Compound; Space group; Case; Method; Remark; Result
cubic silicon; Ia3̄; external pressure of 6 GPa; modified Tersoff (force field); -; lowest optical phonon at the zone centre (negative if imaginary) -112.1 cm⁻¹
tetragonal YIn₂Al; P4/mmm; -; DFT-HSE06; -; lowest optical phonon at the zone centre (negative if imaginary) 93.76 cm⁻¹
tetragonal Y₄FeRuNi₂; I4/mmm; under biaxial strain of -2.25% in the (110) plane, other dimensions fixed; DFT-PBEsol; -; lowest optical phonon at the zone centre (negative if imaginary) 90.00 cm⁻¹
PbSnSSe; R3m; -; DFT-PBEsol; -; lowest optical phonon at the zone centre (negative if imaginary) 42.87 cm⁻¹
Ba2SrNSb; P4/mmm; -; DFT (LDA); -; lowest optical phonon at the zone centre (negative if imaginary) -53.81 cm⁻¹
trigonal B₄P₃Sb; P3m1; uniaxial ε_[11̄00] = +1%, ε_⊥ = 0; BEEF-vdW; doubtful: the smearing may have much effect on the result; lowest optical phonon at the zone centre (negative if imaginary) 106.0 cm⁻¹
cubic NaBa₄B₃N₆; Im3̄m; -; DFT-PBEsol; -; "lowest optical phonon at the zone centre (negative if imaginary) 45.41 cm⁻¹; mean lattice thermal conductivity at 300 K 2.088 W/(m K); mean lattice thermal conductivity at 300 K with a single isotope of each element 2.086 W/(m K)"
rhombohedral Hg₅S₃SeTe; R3m; -; DFT-PBEsol; -; lowest optical phonon at the zone centre (negative if imaginary) 15.17 cm⁻¹
cubic MgHfPtZn; F4̄3m; -; DFT-r2SCAN; -; lowest optical phonon at the zone centre (negative if imaginary) 94.56 cm⁻¹
Y2SiMoO8; I-4; on the lattice of Y2GeMoO8; DFT-HSE06; -; lowest optical phonon at the zone centre (negative if imaginary) 92.18 cm⁻¹
tetragonal Zr₄PdHg; P4/mmm; -; DFT-HSE06; -; lowest optical phonon at the zone centre (negative if imaginary) 71.05 cm⁻¹
tetragonal Fe₃CoPt₂; P4/mmm; -; DFT-PBEsol; -; lowest optical phonon at the zone centre (negative if imaginary) 68.29 cm⁻¹
tetragonal AgIn₂AsSe₂; I4̄m2; -; DFT-r2SCAN; -; lowest optical phonon at the zone centre (negative if imaginary) 30.58 cm⁻¹
PbBiO2F; P21/m; -; DFT-PBEsol; -; "lowest optical phonon at the zone centre (negative if imaginary) 57.60 cm⁻¹; mean electronic relative permittivity 5.078; long-wavelength refractive index (mean over directions) 2.253"
delafossite PtCoO₂; -; -; PET-MAD-S 1.6 (machine-learned potential); -; lowest optical phonon at the zone centre (negative if imaginary) 152.8 cm⁻¹
orthorhombic Cd₃HgS₄; Cmmm; -; PET-OMat-S (machine-learned potential); -; lowest optical phonon at the zone centre (negative if imaginary) -119.0 cm⁻¹
Ni5Al3; Cmmm; +2% biaxial strain in the (010) plane; DFT-r2SCAN; -; lowest optical phonon at the zone centre (negative if imaginary) 114.9 cm⁻¹
Zn2OSe; P3m1; at 1 GPa; N12; -; lowest optical phonon at the zone centre (negative if imaginary) 65.90 cm⁻¹
monoclinic Cu₂ZnIn₂Se₅; Cm; in the Cu₂CdIn₂Se₅ lattice; DFT-r2SCAN; -; lowest optical phonon at the zone centre (negative if imaginary) 44.06 cm⁻¹
cubic Nb₃Zn; Pm3̄n; -; PET-OMat-S (machine-learned potential); -; lowest optical phonon at the zone centre (negative if imaginary) 14.13 cm⁻¹
rhombohedral In₅Ga₂P₅As₂; R3m; external pressure of 1 GPa; DFT-PBEsol; -; lowest optical phonon at the zone centre (negative if imaginary) 29.14 cm⁻¹
rhombohedral Ga₂Al₂AsSb₃; R3m; in the Ga₂Al₂PSb₃ lattice; PET-OMat-S (machine-learned potential); -; lowest optical phonon at the zone centre (negative if imaginary) 36.87 cm⁻¹
hexagonal aluminum diboride; P6/mmm; -; DFT (LDA); -; lowest optical phonon at the zone centre (negative if imaginary) 303.6 cm⁻¹
monoclinic PbCd₃S₄; Cm; in the PbCd₃Se₄ lattice; DFT-HSE06; -; lowest optical phonon at the zone centre (negative if imaginary) 34.42 cm⁻¹